{"formula": "silicon-I", "case": "pair made of Pt at a substitutional site and O at an interstitial site, charge +1, spin 1/2, about Cs symmetry, nucleus: Si with 4 Si at 2.35 to 2.36 Å, 5.84 Å from the atom with the most spin, mean of 2 alike", "xc": "r2SCAN on HSE06 geometries", "remark": "probably depends on the cell's size", "net spin within the atom's Voronoi cell [electrons]": 0.022}